First-principles data

Crystal & Space group & System & Functional & Remark & Result & observed \\
\hline
PtVS$_3$Se & #156 & FM & rev-vdW-DF2 & - & cell volume per atom 19.0 Å3/atom & - \\
CoNbZrSi$_2$ & #119 & - & r²SCAN & - & single-crystal elastic constant C13 115.6 GPa; single-crystal elastic constant C33 285.3 GPa; single-crystal elastic constant C44 54.86 GPa; highest spin magnetic moment among all atomic sites 1.549 μB; ν (Hill average) 0.328; longitudinal wave velocity of the polycrystalline aggregate 6.245 km s⁻¹ & - \\
NiPtCo$_6$ & #25 & - & SCAN & - & magnetic moment 1.50 μB/atom & - \\
ZnBaC$_2$O$_6$ & #166 & - & MACE-MPA-0 (machine-learned potential) & - & single-crystal elastic constant C44 12.60 GPa; ν (Hill average) 0.348; longitudinal wave velocity of the polycrystalline aggregate 5.101 km s⁻¹; transverse sound velocity v$_t$ of the polycrystalline aggregate 2.464 km s⁻¹; Debye temperature from elastic constants 351.0 K & - \\
Ge$_6$Si$_3$C & #160 & - & r²SCAN & - & ΔH$_f$ 0.27 eV per atom & - \\
CdIn2HfO6 & P-6m2 & - & HSE06 & - & DOS near E$_F$ (about ±0.2 eV) 0.082 states/eV per atom & - \\
In2GaAlO6 & Cm, monoclinic & +1% biaxial strain in the (010) plane, other dimensions held & SevenNet-0 (machine-learned potential) & - & E$_{strained}$ − E$_{unstrained}$ 2.145 meV atom⁻¹; mean in-plane stress σ$_∥$ (positive = tensile) 2.729 GPa & - \\
PbSrCu$_2$Lu$_2$S$_6$ & #38 & - & MACE-MPA-0 (machine-learned potential) & without LO-TO splitting & maximum zone-center phonon frequency (no LO-TO splitting) 292 cm⁻¹ & - \\
Ni$_4$PdPtFe$_2$ & #123 & - & HSE06 & - & magnetic moment 1.39 μB/atom & - \\
CsHS & #11 & - & AFQMC & - & E$_{coh}$ 2.997 eV per atom & - \\
SnCsSbBr$_6$ & #149 & - & HSE06 & - & theoretical energy gap 3.25 eV & - \\
KCsTeF$_6$ & #149 & under +3.6% shear between [0001] and [11$\bar{2}$0] & HSE06+BSE & - & binding energy of the first direct exciton 2.199 eV; lowest optically allowed excitonic transition energy 3.223 eV; threshold energy for strong absorption (10 per micrometer) 3.159 eV; reflectance at 589 nm 5.426 %; n(589 nm) 1.607 & - \\
Ga$_2$Os$_2$LaC & #123 & - & LDA & without LO-TO splitting & maximum zone-center phonon frequency (no LO-TO splitting) 564 cm⁻¹ & - \\
tetragonal HfSrO$_3$ & - & +0.75% [110] uniaxial strain & r2SCAN0 & - & theoretical energy gap 6.75 eV & unstrained HfSrO3 (cubic perovskite, Pm-3m): band gap = 6.1 eV \\
Ge$_2$Sn$_3$C$_3$ & #6 & +1.5% strain along [100], no Poisson relaxation & HSE06 & - & DOS near E$_F$ (about ±0.2 eV) 0.024 states/eV per atom & - \\
ZnPd$_4$Co & #123 & - & r²SCAN & doubtful: the cell isn't fully relaxed & magnetic moment 0.48 μB/atom & - \\
SnRuMn$_2$ & #216 & uudd state & PBEsol & - & magnetic moment 0.00 μB/atom & - \\
Pt$_2$MoCrTi$_4$ & #123 & - & LAK & - & theoretical energy gap 0.00 eV & - \\
Sr2CdPBi & P4/mmm & - & PBEsol & - & DOS near E$_F$ (about ±0.2 eV) 0.247 states/eV per atom & - \\
Cd$_4$Sb$_2$S & #139 & - & PBEsol+D3(BJ) & - & DOS near E$_F$ (about ±0.2 eV) 0.385 states/eV per atom & - \\
In$_3$PBi$_2$ & #123 & - & r²SCAN & - & ΔH$_f$ 0.16 eV per atom & - \\
Zn$_6$SSe$_2$Te$_3$ & #38 & - & MS1 & doubtful: it includes the strain energy of another functional's geometry & ΔH$_f$ -0.54 eV per atom & - \\
SiO$_2$ & #4 & - & PBEsol & - & Debye temperature from elastic constants 448.1 K & SiO2 (quartz, P3121): Debye temperature = 560 K (single crystal, low-temperature limit) \\
In$_2$PdRh & #123 & initial space group P4/mmm, form 1 & HISS & - & theoretical energy gap 0.00 eV & - \\